Relaxed structures from a DFT study of Ti(N(CH3)2)4 adsorbed on Si-terminated C54-TiSi2(111) precovered with 5.5 I per nm²

They can include metastable forms and reference structures, such as a clean host or a free molecule. Learned potentials proposed many of the starting structures, and made any amorphous part.

A slab (C8H24I10N4Si64Ti33), relaxed in rev-vdW-DF2 with the first 40 atoms held:
143
Lattice="13.9682 0 0 -5.9337 13.0041 0 0 0 30" pbc="T T F"
Si 10.981 0.555 6
Si 1.509 2.181 6
Si 6.006 3.806 6
Si 10.502 5.432 6
Si 1.03 7.057 6
Si 5.526 8.683 6
Si -3.946 10.308 6
Si 0.551 11.934 6
Si 8.08 1.548 6.934
Si -1.392 3.174 6.934
Si 3.104 4.799 6.934
Si 7.601 6.425 6.934
Si -1.871 8.05 6.934
Si 2.625 9.676 6.934
Si 7.122 11.301 6.934
Si -2.35 12.927 6.934
Ti 13.449 0.798 7.256
Ti 3.977 2.423 7.256
Ti 8.473 4.049 7.256
Ti -0.999 5.674 7.256
Ti 3.498 7.3 7.256
Ti 7.994 8.925 7.256
Ti -1.478 10.551 7.256
Ti 3.019 12.176 7.256
Ti 6.051 0.165 8.19
Ti 10.548 1.791 8.19
Ti 1.076 3.416 8.19
Ti 5.572 5.042 8.19
Ti 10.068 6.667 8.19
Ti 0.597 8.293 8.19
Ti 5.093 9.918 8.19
Ti -4.379 11.544 8.19
Si 1.948 1.04 8.512
Si 6.445 2.666 8.512
Si 10.941 4.291 8.512
Si 1.469 5.917 8.512
Si 5.965 7.542 8.512
Si -3.506 9.168 8.512
Si 0.99 10.793 8.512
Si 5.486 12.419 8.512
Si 8.497 0.483 9.441
Si 12.971 2.109 9.44
Si 3.52 3.713 9.439
Si 8.028 5.349 9.446
Si -1.464 6.987 9.433
Si 3.001 8.602 9.437
Si 7.513 10.225 9.441
Si -1.938 11.841 9.438
Si 4.335 1.299 9.72
Si -0.654 4.591 9.726
Si 3.825 6.2 9.72
Si 8.353 7.812 9.721
Si -1.114 9.436 9.722
Si 3.354 11.075 9.721
Si 7.857 12.696 9.721
Si 8.836 2.938 9.755
Si 10.888 0.648 10.504
Si 1.452 2.27 10.478
Si 5.987 3.926 10.513
Si 5.454 8.793 10.484
Si -4.008 10.412 10.518
Si 0.475 12.038 10.529
Si 10.447 5.504 10.601
Si 0.98 7.105 10.663
Ti 6.8 1.52 11.117
Ti 11.298 3.115 11.15
Ti 1.87 4.702 11.11
Ti 6.315 6.412 11.089
Ti -3.167 8.011 11.122
Ti 1.32 9.64 11.101
Ti 5.85 11.258 11.115
Ti -3.635 12.889 11.09
Ti -1.565 10.656 11.945
Ti 13.421 0.832 11.991
Ti 3.946 2.481 11.968
Ti 8.438 4.189 11.987
Ti -1.052 5.749 11.993
Ti 3.374 7.329 12
Ti 7.919 9.009 11.975
Ti 2.96 12.261 11.981
Si 8.739 6.665 12.143
Si -0.766 8.274 12.134
Si 4.712 0.14 12.173
Si 9.179 1.819 12.236
Si -0.24 3.371 12.231
Si 3.737 9.881 12.244
Si 4.277 4.989 12.269
Si 8.283 11.501 12.265
Si 11.071 0.532 12.847
Si 1.623 1.959 12.825
Si 5.572 8.453 12.83
Si 6.109 3.465 12.858
Si -3.872 10.006 12.874
Si 0.647 11.762 12.88
Si 10.632 5.642 13.17
Si 1.14 7.578 13.261
I -0.177 4.688 14.597
I 3.879 6.143 14.699
I 3.739 11.229 14.694
I 7.874 12.801 14.77
I 3.331 2.079 14.879
I 7.529 4.207 14.851
I 7.264 8.659 14.859
I -2.311 10.477 14.873
H 11.05 1.222 15.124
H 9.323 1.688 15.227
H 10.604 2.943 15.239
H 6.511 1.227 15.402
C 10.325 1.935 15.613
I 10.463 6.318 15.681
I 0.899 8.418 15.676
H 1.729 12.965 15.916
C 6.809 0.575 16.252
H 0.027 12.887 16.445
N 10.377 1.839 17.037
H 12.486 1.656 17.204
H 5.641 2.819 17.212
H 11.869 3.328 17.274
N 7.151 1.342 17.433
C 11.649 2.284 17.577
H 2.372 10.446 17.824
H 4.822 10.915 17.785
C 6.03 2.094 17.957
Ti 8.925 1.112 18.136
H 5.187 1.423 18.224
N 3.306 12.25 18.447
H 5.406 12.475 18.422
H 1.275 11.688 18.498
C 2.275 11.24 18.592
C 4.643 11.694 18.554
H 11.645 2.233 18.675
H 8.836 3.761 18.713
H 6.322 2.65 18.858
H 4.802 11.219 19.543
H 2.337 10.746 19.582
N 9.057 1.977 19.827
C 8.98 3.427 19.756
H 9.909 3.903 20.129
H 8.137 3.823 20.356
H 9.338 0.382 21.155
C 9.282 1.478 21.164
H 10.226 1.874 21.592
H 8.465 1.778 21.851

A slab (C8H24I10N4Si64Ti33), relaxed in rev-vdW-DF2 with the first 40 atoms held:
143
Lattice="13.9682 0 0 -5.9337 13.0041 0 0 0 30" pbc="T T F"
Si 10.981 0.555 6
Si 1.509 2.181 6
Si 6.006 3.806 6
Si 10.502 5.432 6
Si 1.03 7.057 6
Si 5.526 8.683 6
Si -3.946 10.308 6
Si 0.551 11.934 6
Si 8.08 1.548 6.934
Si -1.392 3.174 6.934
Si 3.104 4.799 6.934
Si 7.601 6.425 6.934
Si -1.871 8.05 6.934
Si 2.625 9.676 6.934
Si 7.122 11.301 6.934
Si -2.35 12.927 6.934
Ti 13.449 0.798 7.256
Ti 3.977 2.423 7.256
Ti 8.473 4.049 7.256
Ti -0.999 5.674 7.256
Ti 3.498 7.3 7.256
Ti 7.994 8.925 7.256
Ti -1.478 10.551 7.256
Ti 3.019 12.176 7.256
Ti 6.051 0.165 8.19
Ti 10.548 1.791 8.19
Ti 1.076 3.416 8.19
Ti 5.572 5.042 8.19
Ti 10.068 6.667 8.19
Ti 0.597 8.293 8.19
Ti 5.093 9.918 8.19
Ti -4.379 11.544 8.19
Si 1.948 1.04 8.512
Si 6.445 2.666 8.512
Si 10.941 4.291 8.512
Si 1.469 5.917 8.512
Si 5.965 7.542 8.512
Si -3.506 9.168 8.512
Si 0.99 10.793 8.512
Si 5.486 12.419 8.512
Si 8.49 0.473 9.436
Si 12.982 2.104 9.442
Si 3.489 3.745 9.44
Si 8.003 5.343 9.436
Si 3.042 8.617 9.437
Si -1.954 11.868 9.435
Si -1.454 6.97 9.46
Si 7.524 10.227 9.45
Si 4.317 1.33 9.729
Si 8.834 2.93 9.716
Si -0.639 4.557 9.734
Si 3.838 6.221 9.74
Si 8.324 7.825 9.716
Si -1.131 9.449 9.728
Si 3.378 11.075 9.733
Si 7.85 12.71 9.716
Si 1.431 2.277 10.515
Si 5.928 3.888 10.481
Si 10.445 5.542 10.494
Si 0.945 7.146 10.488
Si -3.993 10.416 10.461
Si 0.484 12.039 10.493
Si 10.914 0.638 10.603
Si 5.479 8.74 10.64
Ti 6.789 1.508 11.101
Ti 11.283 3.139 11.119
Ti 1.805 4.765 11.129
Ti 6.354 6.331 11.109
Ti -3.154 8.02 11.101
Ti 1.329 9.635 11.127
Ti 5.835 11.252 11.113
Ti -3.615 12.88 11.131
Ti 13.332 0.87 11.966
Ti 3.924 2.482 11.992
Ti 8.428 4.134 11.952
Ti -1.05 5.782 11.952
Ti 3.526 7.425 12.022
Ti 7.868 8.958 11.989
Ti -1.541 10.64 11.955
Ti 2.989 12.316 11.98
Si 9.208 1.785 12.141
Si 3.739 9.936 12.145
Si -0.308 3.426 12.213
Si 4.723 0.135 12.307
Si 4.218 5.026 12.272
Si 8.764 6.635 12.278
Si -0.829 8.301 12.346
Si 8.192 11.519 12.252
Si 6.089 3.641 12.827
Si 10.599 5.158 12.842
Si 1.146 7.03 12.819
Si -3.888 10.17 12.78
Si 0.636 11.691 12.831
Si 1.561 2.147 12.864
Si 11.087 0.788 13.194
Si 5.637 9.136 13.238
I 4.089 6.34 14.681
I 8.506 7.841 14.713
I -5.654 12.841 14.664
I 4.353 1.353 14.777
I 7.85 3.69 14.818
I -1.278 9.589 14.775
I 2.197 12.074 14.841
I -1.829 5.46 14.895
H 1.905 3.343 15.533
I 5.462 10.048 15.63
I 10.935 1.471 15.684
H 1.216 4.954 15.856
H 1.73 8.544 16.129
C 1.352 3.95 16.286
H 0.355 3.477 16.409
H -0.231 7.119 16.781
H 6.203 5.321 16.967
H 5.014 4.006 17.19
C 2.078 8.428 17.177
H 3.172 8.518 17.175
H 2.794 2.024 17.476
N 2.075 4.017 17.538
C 5.507 4.852 17.691
N 1.664 7.158 17.733
C 0.222 7.009 17.786
H 1.658 9.279 17.753
H 5.712 7.561 18.034
C 2.233 2.709 18.145
N 4.528 5.803 18.165
H -0.062 6.012 18.169
H 1.252 2.233 18.347
Ti 2.631 5.652 18.403
H -0.248 7.77 18.442
H 6.127 4.458 18.524
C 5.126 6.979 18.773
H 2.78 2.777 19.096
H 4.35 7.645 19.185
H 5.807 6.703 19.604
N 2.375 5.476 20.322
H 4.135 4.329 20.521
H 0.609 6.616 20.491
C 3.311 4.725 21.134
C 1.305 6.04 21.115
H 2.818 3.869 21.64
H 0.724 5.251 21.636
H 3.756 5.357 21.93
H 1.698 6.721 21.899

A slab (C8H24I10N4Si64Ti33), relaxed in rev-vdW-DF2 with the first 40 atoms held:
143
Lattice="13.9682 0 0 -5.9337 13.0041 0 0 0 30" pbc="T T F"
Si 10.981 0.555 6
Si 1.509 2.181 6
Si 6.006 3.806 6
Si 10.502 5.432 6
Si 1.03 7.057 6
Si 5.526 8.683 6
Si -3.946 10.308 6
Si 0.551 11.934 6
Si 8.08 1.548 6.934
Si -1.392 3.174 6.934
Si 3.104 4.799 6.934
Si 7.601 6.425 6.934
Si -1.871 8.05 6.934
Si 2.625 9.676 6.934
Si 7.122 11.301 6.934
Si -2.35 12.927 6.934
Ti 13.449 0.798 7.256
Ti 3.977 2.423 7.256
Ti 8.473 4.049 7.256
Ti -0.999 5.674 7.256
Ti 3.498 7.3 7.256
Ti 7.994 8.925 7.256
Ti -1.478 10.551 7.256
Ti 3.019 12.176 7.256
Ti 6.051 0.165 8.19
Ti 10.548 1.791 8.19
Ti 1.076 3.416 8.19
Ti 5.572 5.042 8.19
Ti 10.068 6.667 8.19
Ti 0.597 8.293 8.19
Ti 5.093 9.918 8.19
Ti -4.379 11.544 8.19
Si 1.948 1.04 8.512
Si 6.445 2.666 8.512
Si 10.941 4.291 8.512
Si 1.469 5.917 8.512
Si 5.965 7.542 8.512
Si -3.506 9.168 8.512
Si 0.99 10.793 8.512
Si 5.486 12.419 8.512
Si 8.49 0.473 9.436
Si 12.982 2.104 9.442
Si 3.49 3.745 9.44
Si 8.003 5.343 9.436
Si 3.042 8.617 9.437
Si -1.954 11.868 9.435
Si -1.454 6.97 9.46
Si 7.524 10.227 9.45
Si 4.317 1.33 9.729
Si 8.834 2.93 9.716
Si -0.639 4.557 9.734
Si 3.839 6.221 9.74
Si 8.324 7.825 9.716
Si -1.131 9.449 9.728
Si 3.379 11.075 9.733
Si 7.85 12.71 9.716
Si 1.431 2.278 10.515
Si 5.929 3.888 10.481
Si 10.445 5.542 10.494
Si 0.945 7.145 10.488
Si -3.993 10.416 10.461
Si 0.484 12.039 10.493
Si 10.914 0.638 10.603
Si 5.479 8.74 10.64
Ti 6.79 1.508 11.101
Ti 11.284 3.139 11.119
Ti 1.806 4.765 11.129
Ti 6.355 6.331 11.108
Ti -3.153 8.02 11.102
Ti 1.329 9.635 11.126
Ti 5.835 11.253 11.114
Ti -3.615 12.88 11.13
Ti 13.332 0.87 11.966
Ti 3.925 2.482 11.992
Ti 8.429 4.134 11.952
Ti -1.049 5.782 11.952
Ti 3.527 7.426 12.022
Ti 7.869 8.958 11.989
Ti -1.541 10.639 11.955
Ti 2.989 12.316 11.98
Si 9.209 1.785 12.141
Si 3.739 9.937 12.146
Si -0.307 3.425 12.214
Si 4.724 0.135 12.308
Si 4.219 5.027 12.273
Si 8.765 6.635 12.278
Si -0.828 8.3 12.347
Si 8.193 11.519 12.25
Si 6.09 3.642 12.827
Si 10.601 5.158 12.842
Si 1.148 7.03 12.819
Si -3.888 10.171 12.781
Si 0.637 11.69 12.831
Si 1.563 2.146 12.863
Si 11.087 0.786 13.194
Si 5.638 9.137 13.238
I 4.087 6.34 14.683
I 8.508 7.84 14.713
I -5.653 12.843 14.663
I 4.36 1.349 14.776
I 7.855 3.688 14.816
I -1.272 9.584 14.777
I 2.198 12.07 14.841
I -1.822 5.453 14.895
H 1.921 3.318 15.538
I 5.464 10.046 15.631
I 10.934 1.469 15.684
H 1.231 4.93 15.854
H 1.759 8.555 16.151
C 1.371 3.929 16.289
H 0.375 3.454 16.42
H -0.199 7.115 16.759
H 6.219 5.322 16.965
H 5.034 4.003 17.185
C 2.098 8.425 17.2
H 3.192 8.518 17.207
H 2.829 2.015 17.477
N 2.099 4.004 17.537
C 5.527 4.847 17.689
N 1.683 7.146 17.735
C 0.241 6.992 17.768
H 1.672 9.267 17.784
C 2.27 2.699 18.147
H -0.045 5.99 18.135
H 5.731 7.552 18.057
N 4.547 5.792 18.174
H 1.292 2.219 18.359
Ti 2.65 5.64 18.404
H -0.24 7.744 18.428
H 6.151 4.448 18.517
C 5.145 6.963 18.791
H 2.823 2.774 19.094
H 4.368 7.626 19.208
H 5.825 6.681 19.62
N 2.386 5.458 20.322
H 4.161 4.339 20.539
H 0.601 6.572 20.473
C 3.324 4.72 21.142
C 1.297 6.003 21.104
H 2.839 3.855 21.641
H 0.722 5.203 21.614
H 3.75 5.357 21.945
H 1.671 6.686 21.895

A slab (C8H24I10N4Si64Ti33), relaxed in rev-vdW-DF2 with the first 40 atoms held:
143
Lattice="13.9682 0 0 -5.9337 13.0041 0 0 0 30" pbc="T T F"
Si 10.981 0.555 6
Si 1.509 2.181 6
Si 6.006 3.806 6
Si 10.502 5.432 6
Si 1.03 7.057 6
Si 5.526 8.683 6
Si -3.946 10.308 6
Si 0.551 11.934 6
Si 8.08 1.548 6.934
Si -1.392 3.174 6.934
Si 3.104 4.799 6.934
Si 7.601 6.425 6.934
Si -1.871 8.05 6.934
Si 2.625 9.676 6.934
Si 7.122 11.301 6.934
Si -2.35 12.927 6.934
Ti 13.449 0.798 7.256
Ti 3.977 2.423 7.256
Ti 8.473 4.049 7.256
Ti -0.999 5.674 7.256
Ti 3.498 7.3 7.256
Ti 7.994 8.925 7.256
Ti -1.478 10.551 7.256
Ti 3.019 12.176 7.256
Ti 6.051 0.165 8.19
Ti 10.548 1.791 8.19
Ti 1.076 3.416 8.19
Ti 5.572 5.042 8.19
Ti 10.068 6.667 8.19
Ti 0.597 8.293 8.19
Ti 5.093 9.918 8.19
Ti -4.379 11.544 8.19
Si 1.948 1.04 8.512
Si 6.445 2.666 8.512
Si 10.941 4.291 8.512
Si 1.469 5.917 8.512
Si 5.965 7.542 8.512
Si -3.506 9.168 8.512
Si 0.99 10.793 8.512
Si 5.486 12.419 8.512
Si 8.481 0.489 9.424
Si 12.942 2.099 9.427
Si 3.496 3.723 9.426
Si 8.023 5.348 9.437
Si -1.439 6.985 9.447
Si 3.058 8.602 9.444
Si 7.568 10.224 9.443
Si -1.927 11.874 9.428
Si 4.345 1.32 9.733
Si 8.844 2.935 9.731
Si -0.646 4.566 9.698
Si 3.852 6.189 9.711
Si 8.35 7.82 9.708
Si -1.129 9.472 9.729
Si 3.354 11.099 9.707
Si 7.843 12.716 9.72
Si 1.457 2.281 10.501
Si 5.983 3.928 10.531
Si 10.455 5.537 10.521
Si 1 7.148 10.532
Si 5.5 8.778 10.509
Si -3.966 10.414 10.5
Si 0.509 11.997 10.635
Si 10.915 0.604 10.676
Ti 6.774 1.515 11.114
Ti 11.269 3.139 11.1
Ti 1.84 4.75 11.102
Ti 6.337 6.402 11.08
Ti -3.125 8.021 11.106
Ti 1.381 9.613 11.082
Ti 5.883 11.212 11.072
Ti -3.635 12.887 11.118
Ti 13.298 0.821 12.009
Ti 3.881 2.498 11.992
Ti 8.377 4.162 11.953
Ti -1.06 5.716 11.951
Ti 3.405 7.309 12.001
Ti 7.899 8.956 11.989
Ti -1.474 10.62 12.023
Ti 2.954 12.234 11.983
Si 9.169 1.765 12.144
Si -0.256 3.349 12.125
Si 4.318 4.987 12.135
Si 4.708 0.123 12.15
Si 8.761 6.648 12.159
Si -0.688 8.225 12.235
Si 3.792 9.849 12.199
Si 8.251 11.484 12.277
Si 1.522 1.92 12.858
Si 6.067 3.459 12.892
Si 10.608 5.258 12.879
Si 1.126 6.762 12.937
Si 5.609 8.39 12.904
Si -3.836 10.101 12.862
Si 0.713 12.348 13.219
Si 11.099 1.172 13.277
I 3.784 11.186 14.582
I -0.771 9.55 14.652
I 7.844 12.561 14.706
I 7.636 4.113 14.837
I -0.108 5.168 14.786
I 8.606 8.427 14.794
I 3.187 2.248 14.876
I 4.249 7 14.868
I 6.518 0.221 15.63
I 10.986 2.157 15.644
H 10.639 6.708 16.326
H -2.919 11.901 16.355
H -1.609 6.966 16.688
H -3.735 10.352 16.72
H 1.676 9.228 16.86
C -2.589 6.78 17.148
C -3.298 11.252 17.173
H -2.558 5.786 17.645
H 0.922 6.921 17.569
H 0.858 10.638 17.58
H -4.106 11.819 17.684
C 1.218 9.621 17.79
H 8.94 7.614 17.887
H -1.226 12.756 17.996
N -2.929 7.838 18.076
N -2.238 10.895 18.093
N 0.133 8.775 18.247
C 0.558 7.409 18.497
H 2.024 9.684 18.55
C 9.728 7.65 18.666
Ti -1.68 9.164 18.715
C -1.651 12.056 18.739
H -0.275 6.798 18.888
H 9.668 6.7 19.236
H 1.381 7.368 19.238
H -2.409 12.614 19.327
H 9.479 8.472 19.354
H -0.843 11.758 19.427
H -3.625 10.296 20.556
N -1.78 9.277 20.654
H 0.061 8.359 21.104
C -2.918 9.899 21.3
C -0.797 8.818 21.611
H -3.466 9.183 21.947
H -2.603 10.744 21.947
H -0.417 9.655 22.234
H -1.226 8.069 22.309

A slab (C8H24I10N4Si64Ti33), relaxed in rev-vdW-DF2 with the first 40 atoms held:
143
Lattice="13.9682 0 0 -5.9337 13.0041 0 0 0 30" pbc="T T F"
Si 10.981 0.555 6
Si 1.509 2.181 6
Si 6.006 3.806 6
Si 10.502 5.432 6
Si 1.03 7.057 6
Si 5.526 8.683 6
Si -3.946 10.308 6
Si 0.551 11.934 6
Si 8.08 1.548 6.934
Si -1.392 3.174 6.934
Si 3.104 4.799 6.934
Si 7.601 6.425 6.934
Si -1.871 8.05 6.934
Si 2.625 9.676 6.934
Si 7.122 11.301 6.934
Si -2.35 12.927 6.934
Ti 13.449 0.798 7.256
Ti 3.977 2.423 7.256
Ti 8.473 4.049 7.256
Ti -0.999 5.674 7.256
Ti 3.498 7.3 7.256
Ti 7.994 8.925 7.256
Ti -1.478 10.551 7.256
Ti 3.019 12.176 7.256
Ti 6.051 0.165 8.19
Ti 10.548 1.791 8.19
Ti 1.076 3.416 8.19
Ti 5.572 5.042 8.19
Ti 10.068 6.667 8.19
Ti 0.597 8.293 8.19
Ti 5.093 9.918 8.19
Ti -4.379 11.544 8.19
Si 1.948 1.04 8.512
Si 6.445 2.666 8.512
Si 10.941 4.291 8.512
Si 1.469 5.917 8.512
Si 5.965 7.542 8.512
Si -3.506 9.168 8.512
Si 0.99 10.793 8.512
Si 5.486 12.419 8.512
Si 8.502 0.45 9.428
Si -1.48 6.968 9.425
Si 3.035 8.609 9.43
Si -1.936 11.822 9.439
Si 12.946 2.093 9.468
Si 3.546 3.69 9.458
Si 8.022 5.357 9.461
Si 7.57 10.218 9.453
Si 4.355 1.287 9.746
Si 8.83 2.932 9.721
Si -0.674 4.569 9.719
Si 3.84 6.208 9.695
Si 8.389 7.813 9.712
Si -1.111 9.431 9.715
Si 3.38 11.083 9.695
Si 7.876 12.683 9.767
Si 1.474 2.279 10.506
Si 0.933 7.201 10.482
Si 5.502 8.773 10.505
Si 5.99 3.921 10.618
Si 10.457 5.524 10.587
Si -3.984 10.422 10.597
Si 0.454 12.037 10.595
Si 10.902 0.625 10.684
Ti 6.817 1.513 11.021
Ti 1.765 4.781 11.006
Ti -3.088 8.039 11.129
Ti 1.336 9.656 11.106
Ti -3.566 12.913 11.146
Ti 11.315 3.125 11.238
Ti 6.365 6.435 11.231
Ti 5.889 11.202 11.188
Ti 8.338 4.158 11.928
Ti 7.992 9.019 11.883
Ti -1.551 10.612 11.896
Ti 2.817 12.191 11.903
Ti 3.952 2.448 12.012
Si 4.21 4.951 11.968
Ti -1.118 5.694 12.011
Ti 3.445 7.327 11.991
Si 3.772 9.804 12.018
Ti 13.311 0.821 12.062
Si 8.901 6.702 12.142
Si 9.13 1.716 12.195
Si -0.145 3.359 12.219
Si 4.925 0.076 12.273
Si -0.691 8.283 12.275
Si 8.43 11.474 12.262
Si 1.114 6.734 12.786
Si 1.587 1.825 12.875
Si 5.664 8.604 12.952
Si 10.538 5.2 13.145
Si 6.186 2.825 13.217
Si -3.67 10.186 13.207
Si 0.64 11.443 13.187
Si 10.999 1.805 13.643
I 4.987 12.055 13.718
I 6.675 5.387 13.868
H 1.177 8.844 14.414
H -3.104 7.737 14.499
I -0.467 4.477 14.706
H 2.578 9.893 14.737
I 3.078 2.87 14.795
I 3.148 6.656 14.801
H -1.836 12.412 14.762
I 0.026 0.428 14.883
H -1.03 7.686 15.013
H 9.185 8.05 15.002
N -3.508 9.759 15.037
N 0.668 10.825 14.987
C 1.551 9.644 15.063
C -3.729 8.308 15.199
Ti -1.395 10.254 15.502
I 6.102 8.819 15.552
I 6.816 2.356 15.664
I 9.923 5.108 15.704
H 8.499 10.227 15.722
H 2.258 12.083 15.657
C -2.008 12.705 15.83
H 2.888 0.076 15.872
C 1.223 11.815 15.938
H 0.629 12.728 15.942
H 4.617 0.537 16.033
C -4.422 10.427 15.991
H -4.267 11.506 15.993
C -0.779 7.629 16.091
H 1.6 9.281 16.1
I 10.687 1.592 16.185
H 0.257 7.248 16.154
H -3.486 8.013 16.231
H -1.464 6.885 16.538
N -0.9 8.927 16.733
N -1.801 11.586 16.723
H -4.239 10.029 17.003
H 1.236 11.383 16.953
C -0.432 8.903 18.104
C -2.134 11.868 18.098
H 0.57 8.435 18.158
H -3.137 12.333 18.158
H -0.356 9.915 18.516
H -1.414 12.582 18.54
H -1.106 8.304 18.744
H -2.145 10.952 18.698

A slab (I10Si64Ti32), relaxed in rev-vdW-DF2 with the first 40 atoms held:
106
Lattice="13.9682 0 0 -5.9337 13.0041 0 0 0 30" pbc="T T F"
Si 10.981 0.555 6
Si 1.509 2.181 6
Si 6.006 3.806 6
Si 10.502 5.432 6
Si 1.03 7.057 6
Si 5.526 8.683 6
Si -3.946 10.308 6
Si 0.551 11.934 6
Si 8.08 1.548 6.934
Si -1.392 3.174 6.934
Si 3.104 4.799 6.934
Si 7.601 6.425 6.934
Si -1.871 8.05 6.934
Si 2.625 9.676 6.934
Si 7.122 11.301 6.934
Si -2.35 12.927 6.934
Ti 13.449 0.798 7.256
Ti 3.977 2.423 7.256
Ti 8.473 4.049 7.256
Ti -0.999 5.674 7.256
Ti 3.498 7.3 7.256
Ti 7.994 8.925 7.256
Ti -1.478 10.551 7.256
Ti 3.019 12.176 7.256
Ti 6.051 0.165 8.19
Ti 10.548 1.791 8.19
Ti 1.076 3.416 8.19
Ti 5.572 5.042 8.19
Ti 10.068 6.667 8.19
Ti 0.597 8.293 8.19
Ti 5.093 9.918 8.19
Ti -4.379 11.544 8.19
Si 1.948 1.04 8.512
Si 6.445 2.666 8.512
Si 10.941 4.291 8.512
Si 1.469 5.917 8.512
Si 5.965 7.542 8.512
Si -3.506 9.168 8.512
Si 0.99 10.793 8.512
Si 5.486 12.419 8.512
Si 8.498 0.483 9.441
Si 12.975 2.107 9.44
Si 3.517 3.717 9.439
Si 8.024 5.354 9.444
Si -1.463 6.987 9.435
Si 2.999 8.603 9.437
Si 7.509 10.225 9.442
Si -1.941 11.84 9.438
Si 4.332 1.3 9.717
Si 8.832 2.943 9.746
Si -0.655 4.59 9.724
Si 3.83 6.204 9.727
Si 8.355 7.812 9.723
Si -1.114 9.436 9.722
Si 3.358 11.074 9.722
Si 7.857 12.694 9.725
Si 10.894 0.649 10.511
Si 1.456 2.272 10.48
Si 5.974 3.924 10.502
Si 5.444 8.786 10.489
Si -4.015 10.409 10.517
Si 0.474 12.038 10.522
Si 10.446 5.506 10.604
Si 0.982 7.108 10.662
Ti 6.796 1.519 11.112
Ti 11.301 3.117 11.139
Ti 1.872 4.706 11.115
Ti 6.319 6.404 11.104
Ti -3.168 8.012 11.124
Ti 1.32 9.645 11.103
Ti 5.847 11.253 11.119
Ti -3.64 12.888 11.089
Ti -1.564 10.655 11.944
Ti 13.414 0.838 11.995
Ti 3.951 2.489 11.962
Ti 8.451 4.181 11.988
Ti -1.054 5.749 11.988
Ti 3.376 7.34 12.006
Ti 7.921 9.011 11.969
Ti 2.947 12.266 11.977
Si -0.763 8.272 12.135
Si 4.701 0.146 12.168
Si 9.188 1.816 12.224
Si -0.236 3.373 12.231
Si 8.734 6.66 12.154
Si 4.28 4.998 12.285
Si 3.728 9.899 12.259
Si 8.276 11.506 12.28
Si 1.63 1.959 12.827
Si 5.569 8.495 12.84
Si 11.058 0.511 12.855
Si 6.125 3.504 12.851
Si -3.876 10.018 12.874
Si 0.635 11.782 12.873
Si 10.633 5.661 13.179
Si 1.141 7.572 13.266
I -0.171 4.691 14.587
I 3.914 6.141 14.702
I 3.634 11.337 14.73
I 7.847 12.794 14.767
I 3.383 2.04 14.866
I 7.661 3.881 14.889
I 7.278 8.633 14.851
I -2.306 10.459 14.863
I 10.477 6.351 15.656
I 0.903 8.393 15.675
